DFT results

ZnCa3O4 [Pmn21] by r2SCAN shifted to the HSE06 gap → RI (long-wavelength limit) 1.79, electronic part of the relative permittivity (ε_el) 3.22, RI at 589 nm 1.83, long-wavelength birefringence 0.023, birefringence value (Δn) at λ = 589 nm 0.024, Abbe's number 33
AuCa3 [Pnma] by r²SCAN → elastic stiffness constant C44 4.4 GPa, elastic stiffness constant C55 17.6 GPa, elastic stiffness constant C66 14.8 GPa
MnCr2S4 (manganese thiochromite) [C2/m] by r²SCAN → density of states effective mass for electrons 8.4 m0, effective density of states for electrons at T = 300 K 6.1e+20 cm^-3, ΔE to next CB (same spin) 0.09 eV, hole effective mass 1.0 m0, hole DOS mass m_dh 1.0 m0, effective density of states at the valence band edge at 300 K 2.7e+19 cm^-3
PrRu3B2 [P6/mmm] by r²SCAN → reflectivity for light of wavelength 450 nm 45 %, reflectivity for light of wavelength 550 nm 43 %, reflectivity for light of wavelength 633 nm 55 %, reflectivity for light of wavelength 650 nm 57 %
InCo2La [Pmma] by r²SCAN → density of states at the Fermi level 0.71 per eV per atom
RuAuAl2 [Cmmm] by r²SCAN → reflectivity for light of wavelength 450 nm 36 %, reflectivity for light of wavelength 550 nm 42 %, reflectivity for light of wavelength 633 nm 54 %, reflectivity for light of wavelength 650 nm 56 %
Al2FeHf6 [P-62m] by r²SCAN → ω_p 3.06 eV, RMS Fermi velocity 2.81 ×10⁵ m/s, resistivity–mean free path product (ρλ) 17.7 ×10⁻¹⁶ Ω m², lowest plasma frequency ω_p 1.55 eV, largest principal plasma frequency 4.83 eV, ρλ product along the best axis 8.42 ×10⁻¹⁶ Ω m²
OsGd2B6 [Pbam] by r²SCAN → magnetization 1.66 T, spin polarization ratio at the Fermi level 64 %
Os7U4Ge6 [Im-3m] by r²SCAN → formation energy per atom -0.43 eV atom⁻¹
Sn2MgY [I-42m] by r²SCAN → partial DOS of Y 4d states at E_F per eV and Y atom 0.23, partial DOS of Sn 5s states at E_F per eV and Sn atom 0.023, partial DOS of Sn 5p states at E_F per eV and Sn atom 0.19
Ga6IrRh5 [Immm] by r²SCAN → partial DOS of Rh 4d states at E_F per eV and Rh atom 0.51, partial DOS of Ir 5d states at E_F per eV and Ir atom 0.27, partial DOS of Ga 4s states at E_F per eV and Ga atom 0.056, partial DOS of Ga 4p states at E_F per eV and Ga atom 0.15
ScPtSr2O6 [Fm-3m] by r²SCAN → imaginary part of the dielectric constant due to interband transitions at 3 eV 0.30, imaginary part of the dielectric constant due to interband transitions at 5 eV 2.8
AuPd4Mg2Te [R-3m] by r²SCAN → Pd 4d orbital occupancy per atom 9.5, barycentre of the filled part of the Pd 4d band referenced to the Fermi energy -2.97 eV, Au 5d orbital occupancy per atom 9.8, barycentre of the filled part of the Au 5d band referenced to the Fermi energy -4.36 eV, Te 5s orbital occupancy per atom 1.8, barycentre of the filled part of the Te 5s band referenced to the Fermi energy -12.67 eV
KPaP2 [R-3m] by r2SCAN+rVV10 → P-site V_zz 2.16 ×10²¹ V/m², EFG asymmetry parameter η at the P site 0.00
CrTe2F [R-3m] by r2SCAN+rVV10 → logarithmic derivative of the magnetic moment with respect to volume 0.81, bulk modulus −V(∂P/∂V) 44.8 GPa
Sn3MnBr8 [R-3m] by HSE06 → theoretical band-gap energy 3.01 eV